First-principles data

Formula  Symmetry  Theory  Density [g/cm^3]  Decomposition energy ΔE_d (compound minus competing phases) [meV/atom]  Cohesive energy E_c [eV/atom]  Electronic density of states at the Fermi level N(E_F) [per eV per atom]
ThCoSi3  I4mm  r²SCAN  7.63  -19  5.57  0.31